cubic perovskite CsCdBr3 [Pm-3m], temperature: 600, doping: 21 | r2SCAN's bands with HSE06's correction to the gap (with spin-orbit coupling) | calculated Eg with SOC (negative values indicate band overlap): 1.80 eV
β-PtO2 [Pnnm], temperature: 600, doping: 21 | r2SCAN's bands with HSE06's correction to the gap (with spin-orbit coupling) | calculated Eg with SOC (negative values indicate band overlap): 2.02 eV
monoclinic Ag3PSe4 [C2], temperature: 600, doping: 21 | r2SCAN's bands with HSE06's correction to the gap (with spin-orbit coupling) | calculated Eg with SOC (negative values indicate band overlap): 1.67 eV
rhombohedral MgCdTe4 [R-3], temperature: 900, doping: 19 | r2SCAN's bands with HSE06's correction to the gap (with spin-orbit coupling) | calculated Eg with SOC (negative values indicate band overlap): 1.35 eV